Relaxed structures from a DFT study of interstitial C near the interface of nitrided SiO2 on 4H-SiC(11-20)

They can include metastable forms and reference structures, such as a clean host or a free molecule. Learned potentials proposed many of the starting structures, and made any amorphous part.

A periodic cell (C69H4N12O60Si107, charge +1, net moment 1 μB), relaxed in r2SCAN:
252
Lattice="10.6618 0 0 0 10.0772 0 0.2082 1.0451 27.3764" pbc="T T T"
Si 2.636 0.172 0.601
C 2.721 2.129 0.562
Si 0.948 2.864 0.642
Si 8.012 0.418 0.725
Si 9.951 5.338 0.724
C 6.301 9.69 0.694
Si 6.256 2.856 0.79
Si 4.579 5.285 0.784
Si 0.954 7.83 0.765
Si 6.177 7.82 0.751
N 1.003 9.593 0.838
N 7.843 2.161 0.915
N 0.874 4.631 0.855
N 6.208 4.61 0.895
N 4.613 7.04 0.906
N 9.992 7.112 0.852
C 0.036 2.119 2.131
C 8.925 4.659 2.141
C 3.613 9.656 2.125
C 8.959 9.696 2.139
Si 0.075 0.229 2.169
Si 5.37 0.264 2.206
C 5.34 2.145 2.246
Si 3.576 2.742 2.21
Si 8.905 2.768 2.19
C 3.578 4.639 2.221
Si 1.817 5.264 2.216
Si 7.153 5.278 2.209
C 1.857 7.145 2.225
C 7.199 7.167 2.154
Si 3.632 7.751 2.216
Si 8.967 7.799 2.179
Si 2.714 0.217 3.716
Si 8.063 0.244 3.737
C 2.688 2.115 3.727
Si 0.913 2.746 3.73
Si 9.818 5.277 3.742
C 9.825 7.18 3.734
Si 6.288 7.798 3.745
C 0.933 9.682 3.736
C 6.281 9.688 3.726
C 8.058 2.145 3.753
Si 6.264 2.763 3.77
C 0.929 4.639 3.751
C 6.278 4.657 3.761
Si 4.488 5.271 3.771
C 4.508 7.173 3.765
Si 0.951 7.792 3.762
Si 0.055 0.237 5.286
Si 5.388 0.238 5.278
C 0.044 2.13 5.276
C 5.375 2.132 5.289
Si 3.594 2.749 5.282
Si 8.934 2.757 5.297
C 3.598 4.638 5.292
C 8.932 4.648 5.277
Si 1.821 5.27 5.293
Si 7.158 5.28 5.298
C 1.834 7.167 5.288
C 7.169 7.175 5.275
Si 3.612 7.795 5.297
Si 8.942 7.799 5.285
C 3.608 9.683 5.263
C 8.94 9.685 5.272
C 2.711 2.131 6.821
C 8.043 2.135 6.829
Si 0.935 2.755 6.823
Si 6.265 2.76 6.829
C 0.936 4.643 6.825
C 6.268 4.648 6.827
Si 4.491 5.275 6.832
Si 9.825 5.278 6.824
C 4.498 7.172 6.828
C 9.83 7.173 6.815
Si 0.944 7.795 6.826
Si 6.274 7.798 6.819
C 0.942 9.684 6.824
C 6.272 9.686 6.811
Si 2.717 10.315 6.819
Si 8.049 10.318 6.821
C 7.166 7.174 8.346
C 5.375 2.136 8.355
C 10.709 2.132 8.359
Si 3.599 2.758 8.369
Si 8.932 2.757 8.372
C 3.601 4.647 8.363
C 8.934 4.646 8.359
Si 1.825 5.277 8.365
Si 7.159 5.281 8.365
C 1.834 7.172 8.354
Si 3.609 7.798 8.369
Si 8.941 7.797 8.357
C 3.605 9.688 8.358
C 8.94 9.686 8.356
Si 5.382 10.32 8.352
Si 10.715 10.316 8.373
C 2.708 2.135 9.912
C 8.039 2.136 9.91
Si 0.928 2.754 9.906
Si 6.262 2.763 9.894
C 0.934 4.643 9.897
C 6.269 4.652 9.897
Si 4.494 5.281 9.9
Si 9.82 5.275 9.902
C 4.505 7.178 9.903
C 9.835 7.17 9.886
Si 0.951 7.795 9.894
Si 6.282 7.801 9.887
C 0.943 9.684 9.92
C 6.274 9.689 9.879
Si 2.719 10.316 9.911
Si 8.052 10.319 9.9
C 5.378 2.149 11.422
C 10.7 2.13 11.44
C 8.92 4.642 11.445
C 3.615 4.658 11.435
Si 1.829 5.269 11.43
Si 7.147 5.287 11.438
C 1.846 7.175 11.414
C 7.174 7.183 11.414
Si 3.626 7.8 11.45
Si 8.961 7.8 11.425
C 8.937 9.692 11.44
Si 5.395 10.325 11.412
Si 8.916 2.747 11.464
Si 3.589 2.766 11.457
C 3.608 9.697 11.454
Si 10.714 10.31 11.475
C 6.289 9.694 12.95
C 2.662 2.146 13.038
C 8.016 2.128 13.04
Si 0.887 2.724 13.01
Si 6.248 2.774 12.98
C 0.927 4.627 12.976
C 6.262 4.663 13.014
Si 4.478 5.292 12.998
Si 9.841 5.285 12.957
C 4.55 7.174 13.015
C 9.885 7.172 12.956
Si 0.992 7.79 12.973
Si 6.315 7.8 12.974
Si 2.702 10.339 13.004
Si 8.066 10.301 13.009
C 0.948 9.679 13.075
N 2.01 7.108 14.24
N 10.571 2.008 14.323
N 5.22 2.146 14.256
N 3.488 4.628 14.313
N 7.32 7.142 14.274
N 9.007 9.582 14.347
Si 1.878 5.373 14.411
Si 8.933 7.82 14.435
Si 5.342 10.459 14.367
Si 8.987 2.768 14.537
Si 3.639 2.876 14.466
C 8.994 4.671 14.545
Si 7.238 5.383 14.46
Si 3.585 7.824 14.479
C 3.646 9.689 14.482
Si 10.595 10.333 14.556
H 3.136 10.047 15.387
O 6.346 10.121 15.577
O 0.914 5.156 15.731
O 9.64 7.115 15.748
H 8.409 2.273 15.806
O 6.456 4.931 15.803
Si 9.975 5.504 15.911
O 4.179 7.325 15.91
O 3.141 2.524 15.997
O 0.442 9.905 16.074
O 4.153 4.689 17.13
Si 5.737 5.054 17.223
Si 6.4 10.019 17.155
Si 3.334 3.327 17.407
O 9.535 5.062 17.411
Si 4.644 7.599 17.428
O 5.149 9.12 17.632
O 7.787 9.342 17.571
Si 0.536 9.982 17.701
O 6.42 1.41 17.782
O 5.844 6.567 17.769
O 0.38 1.45 18.128
O 1.898 3.587 18.078
O 6.409 4.005 18.247
O 1.966 9.455 18.25
O 4.219 2.507 18.505
O 3.435 7.347 18.474
O 10.096 9.141 18.565
Si 5.827 2.571 18.702
Si 0.943 2.669 19.003
Si 9.874 5.029 18.984
Si 8.541 9.289 18.986
O 0.429 6.061 19.315
Si 2.749 8.532 19.324
O 10.328 3.55 19.456
O 7.896 8.037 19.785
O 8.623 5.496 19.921
O 8.286 10.597 19.924
O 3.937 9.354 20.052
O 6.308 2.338 20.217
O 1.818 2.165 20.267
O 1.787 7.942 20.494
Si 0.664 6.82 20.724
Si 8.441 6.882 20.753
Si 7.219 1.21 20.928
O 9.902 7.418 21.244
Si 4.578 9.819 21.446
O 6.17 10.148 21.444
Si 2.378 1.854 21.728
O 3.792 1.093 21.832
O 1.05 5.755 21.902
O 7.477 6.659 22.035
O 8.063 1.963 22.102
O 1.233 0.954 22.458
O 4.317 8.63 22.52
O 2.635 3.19 22.618
O 9.7 4.113 22.613
O 7.02 4.241 22.917
Si 8.335 3.283 22.99
Si 0.198 5.148 23.127
Si 6.814 5.81 23.244
O 5.285 6.323 23.512
Si 4.928 7.898 23.803
O 10.126 6.328 23.975
O 6.428 8.505 24.033
Si 1.05 10.858 24.048
Si 2.319 3.409 24.188
O 1.2 4.565 24.241
O 10.126 10.77 24.35
O 8.572 2.823 24.54
O 1.891 9.59 24.554
O 7.616 6.03 24.675
O 1.641 2.078 24.811
O 7.614 10.515 24.991
O 3.602 3.758 25.084
O 4.045 8.267 25.115
Si 8.923 1.389 25.178
Si 9.078 6.441 25.152
O 8.917 8.2 25.22
Si 7.316 8.986 25.236
Si 2.872 9.189 25.78
C 9.969 8.814 25.857
Si 4.04 3.996 26.622
O 9.498 6.017 26.621
O 6.899 8.394 26.64
O 3.409 10.518 26.601
O 9.164 1.398 26.759
O 5.595 3.478 26.827
H 0.417 3.61 26.777
O 4.11 5.625 26.842
O 1.98 8.348 26.831
H 5.95 11.084 27.193

A periodic cell (C69H4N12O60Si107, charge +2), relaxed in r2SCAN:
252
Lattice="10.6618 0 0 0 10.0772 0 0.2082 1.0451 27.3764" pbc="T T T"
C 2.735 2.139 0.536
Si 2.634 0.17 0.577
Si 0.958 2.885 0.624
Si 8.011 0.424 0.745
Si 9.952 5.384 0.722
Si 6.235 7.833 0.704
C 6.306 9.705 0.701
Si 6.277 2.87 0.789
Si 4.605 5.301 0.772
Si 0.929 7.845 0.775
N 1.001 9.609 0.846
N 7.859 2.172 0.925
N 0.876 4.649 0.852
N 6.228 4.623 0.9
N 4.659 7.055 0.876
N 9.999 7.138 0.895
C 0.05 2.137 2.129
C 8.939 4.676 2.15
C 3.62 9.67 2.117
Si 0.079 0.249 2.166
Si 5.374 0.276 2.196
C 5.352 2.158 2.246
Si 3.588 2.755 2.188
Si 8.921 2.788 2.187
C 3.592 4.655 2.212
Si 1.828 5.282 2.199
Si 7.171 5.295 2.206
C 1.883 7.163 2.215
C 7.214 7.182 2.154
Si 3.659 7.766 2.185
Si 8.983 7.81 2.186
C 8.965 9.71 2.159
Si 2.723 0.229 3.699
Si 8.072 0.258 3.735
C 2.7 2.128 3.719
Si 0.924 2.762 3.718
C 0.942 4.654 3.748
Si 9.828 5.293 3.738
Si 6.301 7.811 3.728
C 0.943 9.696 3.738
C 6.288 9.701 3.726
C 8.068 2.159 3.757
Si 6.274 2.778 3.764
C 6.289 4.671 3.763
Si 4.496 5.284 3.758
C 4.521 7.185 3.754
C 9.839 7.194 3.751
Si 0.967 7.804 3.751
Si 0.065 0.249 5.278
Si 5.397 0.25 5.268
C 0.054 2.143 5.275
C 5.384 2.144 5.29
Si 3.6 2.761 5.27
Si 8.939 2.772 5.293
C 3.609 4.65 5.289
C 8.944 4.661 5.282
Si 1.828 5.283 5.285
Si 7.164 5.294 5.292
C 1.846 7.179 5.288
C 7.178 7.187 5.274
Si 3.624 7.807 5.281
Si 8.955 7.812 5.285
C 3.616 9.695 5.261
C 8.948 9.698 5.279
C 2.719 2.142 6.819
C 8.051 2.146 6.833
Si 0.936 2.767 6.819
Si 6.267 2.772 6.826
C 0.945 4.654 6.827
C 6.278 4.659 6.83
Si 4.493 5.287 6.826
Si 9.827 5.291 6.823
C 4.505 7.182 6.826
C 9.838 7.183 6.824
Si 0.955 7.807 6.822
Si 6.285 7.811 6.812
C 0.948 9.694 6.828
C 6.278 9.697 6.813
Si 2.726 10.326 6.81
Si 8.059 10.331 6.818
C 7.171 7.184 8.35
C 5.381 2.146 8.358
C 10.715 2.142 8.362
Si 3.598 2.769 8.369
Si 8.93 2.769 8.375
C 3.609 4.657 8.364
C 8.941 4.656 8.364
Si 1.824 5.288 8.366
Si 7.158 5.293 8.366
C 1.84 7.18 8.357
Si 3.619 7.81 8.366
Si 8.951 7.809 8.361
C 3.609 9.697 8.36
C 8.944 9.695 8.361
Si 5.391 10.331 8.351
Si 10.724 10.327 8.374
C 2.712 2.144 9.916
C 8.043 2.145 9.916
Si 0.925 2.764 9.913
Si 6.258 2.773 9.9
C 0.939 4.651 9.903
C 6.274 4.661 9.903
Si 4.491 5.291 9.906
Si 9.816 5.284 9.91
C 4.509 7.186 9.906
C 9.839 7.178 9.894
Si 0.959 7.805 9.901
Si 6.29 7.812 9.892
C 0.946 9.693 9.926
C 6.277 9.698 9.883
Si 2.726 10.326 9.914
Si 8.059 10.329 9.907
C 10.703 2.138 11.448
C 5.379 2.157 11.427
C 3.617 4.665 11.441
Si 1.825 5.277 11.443
C 1.848 7.181 11.421
C 7.178 7.189 11.421
Si 8.967 7.81 11.438
C 8.941 9.7 11.444
Si 5.399 10.334 11.423
Si 3.585 2.773 11.469
Si 8.913 2.755 11.476
C 8.924 4.649 11.453
Si 7.144 5.295 11.451
Si 3.632 7.809 11.459
C 3.608 9.704 11.461
Si 10.72 10.319 11.488
C 8.017 2.135 13.048
C 2.664 2.153 13.045
Si 0.886 2.73 13.026
Si 6.245 2.781 12.993
C 0.929 4.635 12.986
C 6.262 4.67 13.023
Si 4.475 5.299 13.011
Si 9.837 5.291 12.974
C 4.551 7.18 13.015
C 9.886 7.179 12.964
Si 0.995 7.799 12.99
Si 6.317 7.807 12.988
C 6.291 9.7 12.956
Si 2.706 10.346 13.02
Si 8.067 10.309 13.023
C 0.948 9.686 13.082
N 2.014 7.114 14.246
N 10.57 2.012 14.332
N 5.218 2.149 14.261
N 3.484 4.633 14.318
N 7.321 7.144 14.281
N 9.01 9.585 14.348
Si 1.875 5.38 14.432
Si 5.348 10.464 14.386
Si 3.638 2.881 14.488
Si 7.235 5.383 14.482
Si 3.592 7.827 14.49
Si 8.931 7.825 14.455
C 3.65 9.693 14.492
Si 8.987 2.775 14.555
C 8.993 4.676 14.553
Si 10.599 10.337 14.579
H 3.144 10.044 15.403
O 6.36 10.123 15.583
O 0.905 5.164 15.741
H 8.402 2.272 15.815
O 6.459 4.916 15.816
O 9.642 7.121 15.757
Si 9.965 5.508 15.935
O 4.207 7.298 15.888
O 3.134 2.521 16.004
O 0.441 9.886 16.079
O 4.153 4.672 17.125
Si 5.737 5.032 17.245
Si 6.387 10.007 17.17
Si 3.319 3.322 17.427
O 9.488 5.064 17.414
Si 4.64 7.573 17.422
O 5.128 9.101 17.603
O 7.771 9.335 17.591
Si 0.528 9.964 17.717
O 6.383 1.399 17.787
O 5.845 6.55 17.773
O 0.389 1.44 18.103
O 1.876 3.59 18.071
O 6.398 3.981 18.269
O 1.947 9.414 18.256
O 3.405 7.299 18.424
O 4.195 2.502 18.526
O 10.076 9.143 18.574
Si 5.805 2.55 18.733
Si 0.918 2.666 18.994
Si 9.828 5.011 18.995
Si 8.524 9.282 19.013
O 0.398 6.027 19.304
Si 2.732 8.466 19.313
O 10.279 3.521 19.421
O 7.892 8.018 19.796
O 8.59 5.479 19.948
O 3.945 9.264 20.017
O 8.259 10.583 19.955
O 6.276 2.299 20.243
O 1.787 2.173 20.259
O 1.791 7.863 20.488
Si 0.653 6.756 20.729
Si 8.434 6.875 20.78
Si 7.172 1.161 20.967
O 9.909 7.385 21.244
Si 4.537 9.747 21.427
O 6.129 10.078 21.436
Si 2.375 1.848 21.707
O 3.748 1.024 21.768
O 1.018 5.658 21.876
O 7.485 6.711 22.083
O 7.969 1.897 22.18
O 1.203 1.02 22.479
O 9.755 3.896 22.516
O 4.217 8.581 22.505
O 2.753 3.176 22.568
O 7.055 4.277 22.864
Si 8.318 3.256 22.983
Si 0.2 4.961 23.081
Si 6.803 5.824 23.261
O 5.274 6.341 23.509
O 9.671 8.657 23.747
Si 4.84 7.891 23.809
O 10.03 6.001 23.976
Si 2.447 3.386 24.141
O 6.239 8.659 24.091
Si 1.07 10.915 24.073
O 1.249 4.45 24.188
O 10.186 10.997 24.483
O 8.52 2.937 24.581
C 8.957 8.264 24.605
O 1.8 9.569 24.552
O 7.535 6.028 24.73
O 1.874 2.033 24.81
O 3.702 3.816 25.043
O 7.561 10.664 24.975
Si 9.046 6.401 25.142
O 3.91 8.178 25.109
Si 8.889 1.503 25.209
Si 7.314 9.101 25.156
Si 2.788 9.154 25.761
Si 4.076 4.014 26.598
O 9.472 6.074 26.643
O 7.082 8.471 26.615
O 3.378 10.451 26.611
O 9.15 1.368 26.788
O 5.622 3.487 26.834
H 0.414 3.621 26.768
O 4.133 5.639 26.842
O 1.851 8.341 26.8
H 5.972 11.105 27.191

A periodic cell (C69H4N12O60Si107, charge +2), relaxed in r2SCAN:
252
Lattice="10.6618 0 0 0 10.0772 0 0.2082 1.0451 27.3764" pbc="T T T"
Si 2.634 0.151 0.6
C 2.733 2.108 0.554
Si 0.962 2.842 0.649
Si 8.014 0.393 0.748
Si 6.235 7.809 0.728
C 6.308 9.677 0.698
Si 6.271 2.83 0.797
N 0.887 4.609 0.848
Si 4.608 5.262 0.767
Si 9.968 5.32 0.785
N 4.666 7.025 0.848
Si 0.944 7.803 0.773
N 1.001 9.571 0.832
N 7.87 2.143 0.894
N 6.239 4.587 0.88
N 10.002 7.074 0.858
C 0.05 2.099 2.129
C 7.223 7.144 2.14
C 3.625 9.636 2.109
C 8.972 9.672 2.137
Si 0.087 0.21 2.175
Si 5.377 0.244 2.212
C 5.356 2.125 2.243
Si 3.592 2.726 2.208
Si 8.922 2.746 2.2
C 3.602 4.625 2.205
C 8.937 4.634 2.165
Si 1.839 5.247 2.214
Si 7.169 5.257 2.216
C 1.888 7.126 2.204
Si 3.664 7.733 2.189
Si 8.991 7.768 2.183
Si 2.727 0.198 3.714
Si 8.074 0.223 3.743
C 2.704 2.098 3.72
C 8.069 2.123 3.749
Si 0.93 2.73 3.733
C 0.948 4.623 3.745
C 4.525 7.155 3.743
C 9.844 7.163 3.738
Si 6.303 7.78 3.741
C 0.947 9.664 3.732
C 6.292 9.669 3.722
Si 6.278 2.746 3.775
C 6.292 4.639 3.758
Si 4.503 5.255 3.768
Si 9.836 5.261 3.761
Si 0.972 7.774 3.759
Si 0.068 0.221 5.288
Si 5.4 0.221 5.281
C 0.058 2.114 5.272
C 5.388 2.116 5.287
Si 3.608 2.733 5.283
Si 8.947 2.74 5.3
C 3.613 4.623 5.285
C 8.946 4.631 5.282
Si 1.837 5.255 5.296
Si 7.171 5.265 5.301
C 1.85 7.152 5.282
C 7.183 7.159 5.268
Si 3.627 7.779 5.289
Si 8.958 7.782 5.29
C 3.621 9.667 5.256
C 8.953 9.669 5.271
C 2.723 2.117 6.817
C 8.054 2.121 6.827
Si 0.948 2.741 6.825
Si 6.277 2.746 6.832
C 0.948 4.63 6.823
C 6.28 4.634 6.826
Si 4.503 5.262 6.833
Si 9.837 5.264 6.832
C 4.51 7.158 6.819
C 9.842 7.158 6.816
Si 0.957 7.781 6.827
Si 6.286 7.784 6.818
C 0.953 9.669 6.821
C 6.283 9.671 6.809
Si 2.728 10.301 6.819
Si 8.06 10.304 6.824
C 7.176 7.162 8.344
C 5.386 2.124 8.354
C 10.719 2.12 8.356
Si 3.61 2.746 8.37
Si 8.943 2.745 8.375
C 3.611 4.635 8.361
C 8.944 4.634 8.361
Si 1.836 5.265 8.367
Si 7.169 5.269 8.368
C 1.844 7.16 8.351
Si 3.619 7.786 8.367
Si 8.951 7.785 8.36
C 3.615 9.675 8.354
C 8.95 9.673 8.355
Si 0.063 10.304 8.374
Si 5.392 10.308 8.354
C 2.716 2.125 9.911
C 8.047 2.125 9.909
Si 0.937 2.744 9.907
Si 6.271 2.753 9.895
C 0.942 4.632 9.898
C 6.277 4.642 9.898
Si 4.502 5.271 9.902
Si 9.828 5.265 9.908
C 4.513 7.168 9.901
C 9.843 7.16 9.887
Si 0.959 7.784 9.894
Si 6.289 7.791 9.887
C 0.951 9.673 9.919
C 6.282 9.678 9.879
Si 2.727 10.306 9.911
Si 8.06 10.309 9.901
C 5.385 2.14 11.423
C 10.707 2.121 11.44
C 3.621 4.649 11.437
C 8.926 4.633 11.45
Si 1.835 5.26 11.435
Si 7.153 5.279 11.441
C 1.852 7.166 11.415
C 7.18 7.175 11.415
Si 3.632 7.791 11.449
Si 8.967 7.792 11.426
C 8.943 9.684 11.439
Si 5.401 10.316 11.414
Si 8.923 2.739 11.466
Si 3.596 2.757 11.459
C 3.614 9.688 11.454
Si 10.72 10.301 11.474
C 2.667 2.139 13.04
C 8.021 2.123 13.042
Si 0.892 2.718 13.011
Si 6.252 2.768 12.981
C 0.931 4.621 12.982
C 6.266 4.657 13.019
Si 4.481 5.285 13.001
Si 9.844 5.279 12.963
C 4.553 7.167 13.015
C 9.889 7.165 12.957
Si 0.996 7.783 12.974
Si 6.319 7.793 12.975
C 6.294 9.688 12.953
Si 2.707 10.332 13.005
Si 8.069 10.296 13.007
C 0.952 9.671 13.075
N 2.012 7.102 14.243
N 10.575 2.004 14.324
N 5.223 2.142 14.257
N 3.49 4.623 14.319
N 7.322 7.138 14.276
N 9.007 9.579 14.344
Si 1.877 5.367 14.418
Si 8.934 7.818 14.432
Si 5.346 10.457 14.368
Si 8.991 2.763 14.54
Si 3.643 2.871 14.469
Si 7.24 5.379 14.465
Si 3.588 7.817 14.476
C 3.652 9.682 14.484
Si 10.593 10.33 14.549
C 8.995 4.668 14.556
H 3.139 10.04 15.387
O 6.349 10.142 15.589
O 0.91 5.157 15.742
O 9.641 7.123 15.75
H 8.414 2.265 15.809
O 6.461 4.936 15.815
Si 9.972 5.514 15.919
O 4.181 7.313 15.909
O 3.15 2.52 16.007
O 0.426 9.904 16.075
O 4.153 4.693 17.14
Si 5.736 5.06 17.229
Si 6.384 10.027 17.163
Si 3.331 3.332 17.411
O 9.518 5.113 17.437
Si 4.636 7.597 17.424
O 5.136 9.12 17.629
O 7.771 9.353 17.592
Si 0.512 9.998 17.693
O 6.402 1.404 17.827
O 5.834 6.57 17.787
O 0.344 1.468 18.117
O 1.891 3.596 18.077
O 1.941 9.475 18.246
O 6.408 4.013 18.264
O 4.207 2.526 18.533
O 3.418 7.357 18.47
O 10.084 9.163 18.587
Si 5.816 2.587 18.72
Si 0.916 2.687 18.982
Si 9.858 5.064 19.004
Si 8.53 9.312 18.998
O 0.41 6.1 19.35
Si 2.735 8.55 19.302
O 10.315 3.581 19.455
O 7.893 8.062 19.816
O 8.636 5.527 20.002
O 3.919 9.393 20.016
O 8.27 10.609 19.96
O 6.302 2.366 20.247
O 1.777 2.168 20.259
O 1.795 7.972 20.508
Si 0.657 6.872 20.741
Si 8.456 6.936 20.794
Si 7.179 1.207 20.94
O 9.911 7.483 21.298
Si 4.529 9.83 21.422
O 6.121 10.158 21.454
Si 2.319 1.853 21.717
O 3.719 1.073 21.858
O 1.021 5.808 21.941
O 7.519 6.767 22.124
O 8.001 1.918 22.178
O 1.144 0.991 22.459
O 9.852 3.88 22.463
O 4.262 8.617 22.472
O 2.598 3.186 22.613
Si 8.393 3.285 22.91
O 7.142 4.322 22.857
Si 0.222 5.004 23.064
Si 6.799 5.855 23.239
O 5.274 6.361 23.484
Si 4.864 7.926 23.773
O 9.839 5.898 23.982
O 6.337 8.61 24.038
Si 0.973 10.904 24.045
Si 2.334 3.401 24.192
O 1.24 4.588 24.237
O 10.027 10.828 24.367
O 8.636 3.028 24.56
O 1.775 9.615 24.559
O 1.58 2.106 24.815
O 7.445 6.004 24.802
C 9.13 8.647 24.925
O 7.463 10.769 24.914
O 3.629 3.709 25.078
O 10.142 8.196 25.076
O 3.953 8.27 25.066
Si 8.854 1.53 25.178
Si 8.929 5.703 25.244
Si 7.226 9.22 25.168
Si 2.797 9.196 25.757
Si 4.06 3.966 26.623
O 7.103 8.514 26.579
O 3.376 10.499 26.576
O 9.124 1.325 26.733
O 9.444 5.88 26.691
O 5.62 3.452 26.82
H 0.429 3.589 26.778
O 4.138 5.598 26.823
O 1.886 8.341 26.777
H 5.953 11.084 27.204
